AgAu5Sb6 (C2/m, #12) was studied in r²SCAN, where its free-carrier plasma energy without interband screening equals 7.28 eV, its lowest unscreened intraband plasma energy over electric-field directions equals 6.90 eV, its lowest plasmon energy equals 9.59 eV, its plasmonic quality factor −ε1/ε2 at 633 nm equals 1.3, its solar absorptance at zero transmittance equals 17 % and its daylight transmittance of a 10 nm film equals 19 %. Ca2AuGa7 (P4mm) was studied in r²SCAN, where its free-carrier plasma energy without interband screening equals 4.95 eV, its lowest unscreened intraband plasma energy over electric-field directions equals 1.96 eV, its lowest plasmon energy equals 13.12 eV, its plasmonic quality factor −ε1/ε2 at 633 nm equals 0.08, its solar absorptance at zero transmittance equals 37 % and its daylight transmittance of a 10 nm film equals 16 %. La4Cu3O4S4 (I-42m) was studied in r²SCAN, where its free-carrier plasma energy without interband screening equals 1.58 eV, its lowest unscreened intraband plasma energy over electric-field directions equals 0.86 eV, its lowest plasmon energy equals 0.78 eV, its transparency window width above the plasmon energy equals 0.92 eV, its solar absorptance at zero transmittance equals 80 % and its daylight transmittance of a 10 nm film equals 87 %. Cm (Fm-3m, #225) was studied in r²SCAN, where its free-carrier plasma energy without interband screening equals 3.98 eV, its plasmonic quality factor −ε1/ε2 at 633 nm equals 0.37, its solar absorptance at zero transmittance equals 37 %, its daylight transmittance of a 10 nm film equals 22 % and its mean ε2 over 800–2500 nm (interband only, no Drude term) equals 38. Within r²SCAN, GaGe2PtSr (I-4m2, #119) is found to have a free-carrier plasma energy without interband screening of 4.31 eV, a lowest unscreened intraband plasma energy over electric-field directions of 3.15 eV, a lowest plasmon energy of 14.31 eV, a plasmonic quality factor −ε1/ε2 at 633 nm of 0.05, a solar absorptance at zero transmittance of 42 % and a daylight transmittance of a 10 nm film of 23 %. Within r²SCAN, Ba2CuO4 (I4/mmm) is found to have a free-carrier plasma energy without interband screening of 3.08 eV, a lowest unscreened intraband plasma energy over electric-field directions of 0.77 eV, a lowest plasmon energy of 3.20 eV, a transparency window width above the plasmon energy of 2.82 eV, a solar absorptance at zero transmittance of 58 % and a daylight transmittance of a 10 nm film of 55 %. Sc2Rh5P2 (P4/mmm) was studied in r²SCAN, where its free-carrier plasma energy without interband screening equals 3.59 eV, its lowest unscreened intraband plasma energy over electric-field directions equals 3.39 eV, its lowest plasmon energy equals 18.05 eV, its plasmonic quality factor −ε1/ε2 at 633 nm equals 0.31, its solar absorptance at zero transmittance equals 40 % and its daylight transmittance of a 10 nm film equals 22 %. Within r²SCAN, Cu3LaSi2 (C2/m, #12) is found to have a free-carrier plasma energy without interband screening of 3.78 eV, a lowest unscreened intraband plasma energy over electric-field directions of 2.79 eV, a lowest plasmon energy of 14.86 eV, a solar absorptance at zero transmittance of 44 %, a daylight transmittance of a 10 nm film of 27 % and a width of the hyperbolic region of 0.00 eV. AgAuSn4 (I-4m2, #119) was studied in r²SCAN, where its free-carrier plasma energy without interband screening equals 7.37 eV, its lowest plasmon energy equals 12.93 eV, its plasmonic quality factor −ε1/ε2 at 633 nm equals 1.7, its solar absorptance at zero transmittance equals 15 %, its daylight transmittance of a 10 nm film equals 16 % and its width of the hyperbolic region equals 0.00 eV. Within r²SCAN, Au2Si2Y (I4/mmm, #139) is found to have a free-carrier plasma energy without interband screening of 4.99 eV, a lowest unscreened intraband plasma energy over electric-field directions of 4.92 eV, a lowest plasmon energy of 15.47 eV, a solar absorptance at zero transmittance of 45 %, a daylight transmittance of a 10 nm film of 24 % and a width of the hyperbolic region of 0.00 eV. GaNi2RhSc4 (R-3m, #166) was studied in r²SCAN, where its free-carrier plasma energy without interband screening equals 2.89 eV, its lowest plasmon energy equals 13.54 eV, its solar absorptance at zero transmittance equals 43 %, its daylight transmittance of a 10 nm film equals 40 %, its width of the hyperbolic region equals 0.00 eV and its mean ε2 over 800–2500 nm (interband only, no Drude term) equals 37. Within r²SCAN, Rh4Sb4Sr3 (I-43m, #217) is found to have a free-carrier plasma energy without interband screening of 2.01 eV, a lowest plasmon energy of 12.91 eV, a solar absorptance at zero transmittance of 50 %, a daylight transmittance of a 10 nm film of 33 % and a mean ε2 over 800–2500 nm (interband only, no Drude term) of 30. Ga5Mg3 (Cmcm, #63) was studied in r²SCAN, where its free-carrier plasma energy without interband screening equals 4.38 eV, its lowest unscreened intraband plasma energy over electric-field directions equals 3.42 eV, its lowest plasmon energy equals 13.48 eV, its solar absorptance at zero transmittance equals 34 %, its daylight transmittance of a 10 nm film equals 7 % and its width of the hyperbolic region equals 0.00 eV. MgTiZnIn (Pmmm) was studied in r²SCAN, where its free-carrier plasma energy without interband screening equals 3.30 eV, its lowest unscreened intraband plasma energy over electric-field directions equals 2.65 eV, its lowest plasmon energy equals 13.29 eV, its solar absorptance at zero transmittance equals 47 %, its daylight transmittance of a 10 nm film equals 24 % and its width of the hyperbolic region equals 0.00 eV. CuLa2Mg4Pd (Amm2, #38) was studied in r²SCAN, where its free-carrier plasma energy without interband screening equals 3.06 eV, its lowest unscreened intraband plasma energy over electric-field directions equals 2.45 eV, its lowest plasmon energy equals 11.01 eV, its plasmonic quality factor −ε1/ε2 at 633 nm equals 0.46, its solar absorptance at zero transmittance equals 36 % and its daylight transmittance of a 10 nm film equals 25 %. La2PtSr (R3m, #160) was studied in r²SCAN, where its free-carrier plasma energy without interband screening equals 1.98 eV, its lowest unscreened intraband plasma energy over electric-field directions equals 1.70 eV, its lowest plasmon energy equals 7.19 eV, its plasmonic quality factor −ε1/ε2 at 633 nm equals 0.53, its solar absorptance at zero transmittance equals 43 % and its daylight transmittance of a 10 nm film equals 42 %.